Simulation summary

KBaHgAs (space group No. 216) by PET-OMAD-S (machine-learned potential) (remark: without LO-TO splitting) → highest Γ-point phonon frequency 130 cm^-1
ZnIn$_4$As$_4$Se (space group No. 160) by DFT-PBEsol → G$_{VRH}$ 25.65 GPa, modulus of elasticity (Hill average) 66.72 GPa, elastic stiffness c11 95.49 GPa, elastic stiffness c12 39.64 GPa, elastic stiffness c13 32.53 GPa, elastic stiffness c33 102.2 GPa
Tl2SbBi (space group I-42d) by DFT-HSE06 → calculated energy band gap 0.0 eV
CaMnF$_6$ (space group No. 148), -1.5% [0001] uniaxial strain by DFT (LDA) → largest local magnetic moment (spin contribution) 2.786 μ_B
AuPt (space group No. 59) by r2SCAN+SOC → average volume per atom 16 Å³/atom
VNb (space group No. 129) by DFT-HSE06 → calculated energy band gap 0.0 eV
Co2MnNiB2 (space group Fmm2) by r2SCAN+rVV10 → ΔE$_f$ -0.3 eV atom⁻¹
SnGe$_2$C (space group No. 160) by DFT-HSE06 → frequency of the lowest Γ-point optical mode (negative values denote imaginary frequencies) 79.53 cm^-1
Hf$_2$OSe (space group No. 160) by MACE-MPA-0 (machine-learned potential) → bulk modulus B$_0$ 163 GPa
Hg3SeTe2 (space group Imm2), on the lattice of Cd3SeTe2 by DFT-HSE06 → calculated energy band gap 0.0 eV
AuIn (space group No. 141) by MS2 (remark: doubtful: it includes the strain energy of another functional's geometry) → ΔE$_f$ -0.1 eV atom⁻¹ [measured: AuIn (phase not stated): formation enthalpy -10.8 kcal/mol (298.15 K)]
BaCaSnO$_4$ (space group No. 63) by DFT-HSE06 (remark: without LO-TO splitting) → highest Γ-point phonon frequency 785 cm^-1